Computed values

crystal; system; method; remark; result
B on Si's site with added H near the interface of nitrided SiO2 on 4H-SiC(11-20); d = 1.9 Å into 4H-SiC from interface 1; HSE06; "one site in one model; one charge is only metastable; this method missed its lab check"; "Et − Ev (+2/+1), 4H-SiC -0.34 eV; Et − Ev (+1/0), 4H-SiC -0.30 eV; Et − Ev (0/-1), 4H-SiC 3.69 eV"
interstitial H defect in the near-interface region of an Al2O3/4H-SiC(0001) stack; 2.5 Å into the 4H-SiC from interface 2, the C face, (000-1), of 4H-SiC against Al2O3, bonded to 1 C + 1 Si at charge +1, bonded to 1 C at charge -1; HSE06; "one site in one model; a metastable level; this method missed its lab check"; "Et − Ev (+1/0), 4H-SiC 2.00 eV; E_CBM − ε(+1/0) in 4H-SiC 1.14 eV; (+1/0) charge transition level above the a-Al2O3 VBM 4.49 eV; trap level (+1/0) below EC of a-Al2O3 0.94 eV; Et − Ev (0/-1), 4H-SiC 1.81 eV; E_CBM − ε(0/-1) in 4H-SiC 1.33 eV"